DFT results

RuSe2 (space group C2/m), +3.6% shear strain between [001] and [010] by r²SCAN+D3(BJ) (remark: without LO-TO splitting) -> highest-frequency Γ mode without LO–TO splitting 326 cm⁻¹
Cu3O (space group No. 162), at 12 GPa by r2SCAN meta-GGA (remark: without LO-TO splitting) -> highest-frequency Γ mode without LO–TO splitting 491 cm⁻¹
Cs2ZnI3Cl (space group No. 71) by DFT (PBEsol) (remark: without LO-TO splitting) -> highest-frequency Γ mode without LO–TO splitting 133 cm⁻¹
TaTi2SiC4 (space group P3m1), -2.4% uniaxial strain along [0001], other dimensions held by HSE06 hybrid DFT (remark: without LO-TO splitting) -> highest-frequency Γ mode without LO–TO splitting 798 cm⁻¹